Computed values

rev-vdW-DF2 run on H2Ca2O3 in P-3m1 finished: optical absorption threshold at 10 per micron = 5.000 eV, reflectance (589 nm) = 8.280 %, refractive index at a wavelength of 589 nm = 1.808, extinction coefficient κ (λ = 589 nm) = 0.000, refractive index at a wavelength of 193 nm = 1.892, extinction coefficient κ (λ = 193 nm) = 0.426